First-principles data

formula; space group; system; method; remark; result
VAu; P4/nmm; -; v2-sregTM; -; magnetic moment 0.36 μB per atom
MoFe3; I4/mmm; -; PBEsol; doubtful; "density 9.642 g/cm³; mean distance to the nearest neighbour 2.506 Å; lattice constant a 3.544 Å; lattice constant c 7.227 Å; mean distance from the Fe site to its 12 nearest neighbours 2.522 Å"
GaB3P2Sb2; Cmm2; lattice fixed to that of AlB3P2Sb2; r2SCAN; -; "mean distance to the nearest neighbour 2.155 Å; mean distance from the Ga site to its 4 nearest neighbours 2.377 Å"
ordered Zr0.75Ti0.25N; Pmm2; -; HSE06; doubtful: it includes the strain energy of another functional's geometry; formation energy -1.74 eV per atom